DFT results

Zr<sub>2</sub>MoAg (P4/mmm) by RPA@r2SCAN → E<sub>form</sub> -0.07 eV atom⁻¹
Pb<sub>2</sub>MnTe<sub>4</sub> (R-3m) by r2SCAN+rVV10 → E<sub>form</sub> -0.36 eV atom⁻¹
TiV<sub>2</sub>C<sub>2</sub> (Immm) by PBEsol → E<sub>form</sub> -0.71 eV atom⁻¹
Rh4CuZnGa2 (P4/mmm) by PET-MAD-S 1.6 (machine-learned potential) → E<sub>form</sub> -0.57 eV atom⁻¹
ordered KSbTe<sub>0.5</sub>Se<sub>1.5</sub> (P1) by PET-OMat-S+D3(BJ) (machine-learned potential) → E<sub>form</sub> -0.64 eV atom⁻¹
RbAsCl4 (C2) by LDA (remark: doubtful: it includes the strain energy of another functional's geometry) → E<sub>form</sub> -1.27 eV atom⁻¹
C<sub>12</sub>H<sub>10</sub>Cl<sub>2</sub>CdN<sub>2</sub>O<sub>4</sub> (P-1) by rVV10 → E<sub>form</sub> -0.48 eV atom⁻¹
PbBiTe<sub>3</sub> (P-31m) by LDA (remark: doubtful: it includes the strain energy of another functional's geometry) → E<sub>form</sub> -0.01 eV atom⁻¹
Hf<sub>2</sub>SnS<sub>4</sub>Te<sub>2</sub> (P3m1) by rev-vdW-DF2 → E<sub>form</sub> -1.05 eV atom⁻¹
C6N4 (P21/c) by r2SCAN+D3(BJ) → E<sub>form</sub> 0.59 eV atom⁻¹
Cd<sub>3</sub>Be<sub>2</sub>S<sub>5</sub> (Imm2) by PBEsol → E<sub>form</sub> -0.75 eV atom⁻¹
Cu<sub>5</sub>NiAl<sub>6</sub> (Cmmm) by LDA (remark: doubtful: it includes the strain energy of another functional's geometry) → E<sub>form</sub> -0.27 eV atom⁻¹